Calculated properties

Crystal  Symmetry  System  Functional  Remark  Result
TlAl4As3S2  I41md  -  r2SCAN+rVV10  -  magnetic moment 0.0 μB/atom
LiAl3Ti2O9  P-3, No. 147  -  DFT (PBEsol)  -  formation energy -3.0 eV/atom
crystal of GaP with zinc doping of 10^16.97 per cm³, thermally annealed at 475 °C following 800 °C growth at anion share 0.75 under hydrogen at 10^−1 bar  -  -  HSE (33% exact exchange) defect energies in mass action  -  log10 of the holes per cm³ 16.94; log10 of the compensating charge per cm³ 13.72
TbBS3  Pna2_1, No. 33  -  DFT (r2SCAN)  -  density 4.58 g/cm³; energy above competing phases 11 meV/atom
F–Si(O)–S–Si–CCH surface dimer (ε = +1%)  -  -  VASP (PBE, initial state)  -  Si 2p shift of the right atom 0.48 eV
Li2Ca2O3  Immm, No. 71  -  DFT (r2SCAN)  -  volume 12 Å³/atom
ThAlGeSi  P-3m1, No. 164  species: H2 O2  DFT (r2SCAN)  -  energy given off on taking up H2 0.31 eV per molecule; mass that the first step takes up as H2 1.05 %; energy given off on taking up O2 10.86 eV per molecule; mass that the first step takes up as O2 6.7 %
RbKCuP  Pbcm, No. 57  -  r2SCAN+rVV10  -  magnetic moment 0.0 μB/atom
CuZnAs  F-43m, No. 216  -  DFT (PBE)  -  volume 17 Å³/atom
HfCoGa5  P4/mmm  -  DFT (PBE)  -  volume 16 Å³/atom
Ba2CuO4  I4/mmm, No. 139  -  DFT (r2SCAN)  -  magnetic moment 0.0 μB/atom
(110)-oriented half-Heusler TaIrGe surface  -  -  r2SCAN+rVV10  -  semilocal ionisation energy 4.93 eV; semilocal electron affinity 3.76 eV
indium-doped silicon grown at 900 °C with a dopant concentration of 10^19.45 cm⁻³  -  -  VASP (PBEsol with hybrid band edges)  -  log10 of the holes per cm³ 18.82; log10 of the compensating charge per cm³ 13.45; log10 of the solubility per cm³ 16.25
Mo3Sb7  Im-3m  (110) surface  DFT (r2SCAN)  -  surface energy 1.0 J/m2
HfZr2  C2/m  (111) surface  DFT (r2SCAN)  -  surface energy 1.9 J/m2
Al-doped 4H-SiC (10^19.25 cm⁻³) grown at 1870 °C with an anion share of 1  -  -  HSE06 defect energies in mass action  in holes, at the solubility limit  log10 of the doping limit per cm³ 18.79